First-principles data

Cu2La2Ba2Se3S3 (No. 6), ε_biax = +4.5% in the (001) plane, all other strains zero / DFT (PBEsol) / strain energy Es 36.44 meV atom⁻¹ / average in-plane stress (tensile positive) 4.330 GPa
Al2Ga2Lu (No. 139), under biaxial strain of -1% in the (001) plane / CHGNet 0.3.0 (machine-learned potential) / strain energy Es 0.671 meV atom⁻¹ / average in-plane stress (tensile positive) -0.531 GPa
Hg2Cu4SiGeS4Se4 (No. 1), under biaxial strain of -1.6% in the (010) plane / r2SCAN meta-GGA / strain energy Es 4.711 meV atom⁻¹ / average in-plane stress (tensile positive) -2.127 GPa
BiIn5Ag2Ni2 (No. 156), under biaxial strain of +1.5% in the (0001) plane / HSE06 hybrid DFT / strain energy Es 2.747 meV atom⁻¹ / average in-plane stress (tensile positive) 1.590 GPa
Zn2MgO3 (No. 164), under biaxial strain of -0.8% in the (0001) plane / MACE-MPA-0 (machine-learned potential) / strain energy Es 1.368 meV atom⁻¹ / average in-plane stress (tensile positive) -2.763 GPa
Ge7Si (No. 8), +2.25% strain applied along the [100] axis / Tersoff (force field) / strain energy Es 5.214 meV atom⁻¹ / stress along the uniaxial loading direction (positive for tension) 3.325 GPa
Ni8CoFe3 (No. 65), under biaxial strain of +1.5% in the (001) plane / PET-OMat-S (machine-learned potential) / strain energy Es 3.693 meV atom⁻¹ / average in-plane stress (tensile positive) 3.428 GPa
TiMo4Al (C2/m), -1.5% uniaxial strain along [001] / EAM (force field) / strain energy Es 2.501 meV atom⁻¹ / stress along the uniaxial loading direction (positive for tension) -3.297 GPa
VNb15 (No. 65), shear strain of +6.75% between the [001] and [100] directions / DFT (PBEsol) (remark: doubtful) / strain energy Es 5.678 meV atom⁻¹
KBaP (F-43m), +1.2% biaxial strain in the (110) plane / PET-MAD-S 1.6 (machine-learned potential) / strain energy Es 1.390 meV atom⁻¹ / average in-plane stress (tensile positive) 0.508 GPa
Ba2GeSe4 (No. 11), ε_biax = +3% in the (100) plane, all other strains zero / r2SCAN meta-GGA (remark: doubtful) / strain energy Es 10.60 meV atom⁻¹
Nb2CN (No. 164), under biaxial strain of +1.5% in the (10-10) plane / PET-OMat-S (machine-learned potential) / strain energy Es 8.533 meV atom⁻¹ / average in-plane stress (tensile positive) 8.094 GPa
AlZnTi (No. 194), -1% strain applied along the [1-100] axis / MACE-MPA-0 (machine-learned potential) / strain energy Es 1.117 meV atom⁻¹ / stress along the uniaxial loading direction (positive for tension) -2.381 GPa
GeSi5 (No. 21), under biaxial strain of +1.5% in the (001) plane / Tersoff (force field) / strain energy Es 4.044 meV atom⁻¹ / average in-plane stress (tensile positive) 2.092 GPa
D022 VPt3 (I4/mmm), -2.4% biaxial strain in the (001) plane / MEAM (force field) / strain energy Es 20.18 meV atom⁻¹ / average in-plane stress (tensile positive) -9.618 GPa
BiOI, 2D slab, in-plane εxx = εyy = +0.75% / SevenNet-0 (machine-learned potential) / strain energy Es 0.925 meV atom⁻¹ / avg. in-plane σ2D (tension > 0) 0.721 N/m